| crystal | space group | functional | result |
|---|---|---|---|
| La3Mg2SbO9 | P21/c | r²SCAN | average atomic basin volume of lanthanum from Bader analysis 17.8 Å^3; average atomic basin volume of magnesium from Bader analysis 4.5 Å^3; average atomic basin volume of antimony from Bader analysis 8.6 Å^3; average atomic basin volume of oxygen from Bader analysis 13.3 Å^3 |
| La2Pd12P7 | P-3 | r²SCAN | cell volume per atom 16.1 Å³/atom |
| LiPaCSe | R-3m | r²SCAN | hole effective mass mh* in the (001) plane 0.81 m_e |
| LaSnGe2 | P4/mmm | r²SCAN | L* 87; CIELAB a* 1; b* coordinate in CIELAB colour space 3; C* value in CIELAB color space 3 |
| Y2In | Pnma | r²SCAN | number of 4d electrons per yttrium atom in filled states 2.0; DOS-weighted average of E − EF over occupied Y 4d states -1.44 eV; number of 5s electrons per indium atom in filled states 1.2; DOS-weighted average of E − EF over occupied In 5s states -5.77 eV; number of 5p electrons per indium atom in filled states 2.6; DOS-weighted average of E − EF over occupied In 5p states -1.71 eV |
| Be4Si2O7(OH)2 | Cmc21 | HSE | calculated VBM–CBM gap 7.82 eV |
| La2Rh4CuSb3 | P-4m2 | r²SCAN | reflectance at 450 nm 47 %; reflectance at 550 nm 48 %; reflectance at 633 nm 49 %; reflectance at 650 nm 50 % |
| NaBiCu2O4 | P4/nmm | r2SCAN+U | mean Bader charge on sodium atoms 0.87 e; mean Bader charge on bismuth atoms 1.74 e; mean Bader charge on copper atoms 1.10 e; mean Bader charge on oxygen atoms -1.20 e |